Calculated properties

We ran PBEsol on rhombohedral Zr2CO [R-3m, No. 166] (remark: doubtful: it includes the strain energy of another functional's geometry) and found that its formation enthalpy is -1.91 eV per atom. We ran PBEsol on CdZn3O4 [Cm] and found that its formation enthalpy is -1.32 eV per atom. We ran PBEsol on monoclinic In4P2AsSb [Pm, No. 6] and found that its formation enthalpy is -0.13 eV per atom. When orthorhombic ZrHf2SiO8 [Pmm2, No. 25] is calculated with PBE, the formation enthalpy is -2.98 eV per atom. As measured, CoSb2 (P21/c) has a formation enthalpy of -13 kcal/mol (single crystal, 298 K). When monoclinic CoSb2 [P2_1/c, No. 14] is calculated with PBEsol, the formation enthalpy is -0.23 eV per atom. We ran MACE-MPA-0 (machine-learned potential) on monoclinic CrNb2ZrN4 [Cm, No. 8] and found that its formation enthalpy is -0.88 eV per atom. When rhombohedral GeSiCSn [R3m, No. 160] is calculated with vdW-DF-cx (remark: doubtful: it includes the strain energy of another functional's geometry), the formation enthalpy is 0.21 eV per atom. When AgH4AsO4 [P2/m] is calculated with LDA (remark: doubtful: it includes the strain energy of another functional's geometry), the formation enthalpy is -0.90 eV per atom. When monoclinic Co3Sr2BaO6 [C2, No. 5] is calculated with LDA, the formation enthalpy is -1.91 eV per atom. We ran PET-OMat-S (machine-learned potential) on trigonal Al6Ti3Hf3C10 [P-3m1, No. 164] and found that its formation enthalpy is -0.56 eV per atom. We ran MACE-MPA-0 (machine-learned potential) on cubic SnNi2Li [Fm-3m, No. 225] and found that its formation enthalpy is -0.28 eV per atom. We ran r2SCAN+rVV10 on Hf2ZrSe4Te2 [P3m1] (remark: doubtful: it includes the strain energy of another functional's geometry) and found that its formation enthalpy is -1.36 eV per atom. We ran PBEsol on trigonal InAgNi2Sb [P3m1, No. 156] and found that its formation enthalpy is -0.15 eV per atom. When Na2ZnSiSe4 [P-3m1] is calculated with PBE+D3(BJ), the formation enthalpy is -0.34 eV per atom. We ran PET-MAD-S 1.6 (machine-learned potential) on orthorhombic In2Al2PBi3 [Pmm2, No. 25] and found that its formation enthalpy is -0.11 eV per atom. We ran BLYP on orthorhombic IrCo5MoW [Amm2, No. 38] (remark: doubtful: it includes the strain energy of another functional's geometry) and found that its formation enthalpy is -0.08 eV per atom. We ran PBE on tetragonal Bi2InTl [P4/mmm, No. 123] and found that its formation enthalpy is 0.02 eV per atom. We ran r2SCAN on tetragonal Ga4Pt4YLa [P4mm, No. 99] (remark: doubtful: it includes the strain energy of another functional's geometry) and found that its formation enthalpy is -1.06 eV per atom. When WSnTe4 [Pmn21] is calculated with rev-vdW-DF2, the formation enthalpy is 0.01 eV per atom. When GeHf5N8 [R-3m] is calculated with WC (remark: doubtful: it includes the strain energy of another functional's geometry), the formation enthalpy is -1.31 eV per atom. When hexagonal CoLi8S6 [P6_3cm, No. 185] is calculated with PBE, the formation enthalpy is -1.02 eV per atom. When tetragonal PdW [P4/mmm, No. 123] is calculated with PBE, the formation enthalpy is 0.11 eV per atom. When trigonal NbCsNaSe2 [P3m1, No. 156] is calculated with PBE, the formation enthalpy is -0.59 eV per atom. We ran r2SCAN on hexagonal ordered TiSi0.5Sn0.5 [P-6m2, No. 187] (remark: doubtful: it includes the strain energy of another functional's geometry) and found that its formation enthalpy is -0.30 eV per atom. We ran PBEsol on monoclinic ZnHg5S5Se [P2, No. 3] and found that its formation enthalpy is -0.27 eV per atom. When trigonal BSbO4 [P3_121, No. 152] is calculated with PBEsol, the formation enthalpy is -1.65 eV per atom. When monoclinic Ga4In4SSe7 [Pm, No. 6] is calculated with LDA (remark: doubtful: it includes the strain energy of another functional's geometry), the formation enthalpy is -0.51 eV per atom. When a sheet of WMoS4 is calculated with rSCAN (remark: doubtful: it includes the strain energy of another functional's geometry), the formation enthalpy is -0.95 eV per atom. When orthorhombic ordered Hf0.25Zr0.75O2 [Immm, No. 71] is calculated with PBE, the formation enthalpy is -3.45 eV per atom. When LiCaF3 [Pm-3m] is calculated with PET-MAD-S 1.6 (machine-learned potential), the formation enthalpy is -3.69 eV per atom. We ran PET-OMat-S (machine-learned potential) on cubic CoIn [Pm-3m, No. 221] and found that its formation enthalpy is 0.13 eV per atom. When hexagonal ordered Si0.5Sn0.5 [P6_3mc, No. 186] is calculated with PBE, the formation enthalpy is 0.16 eV per atom.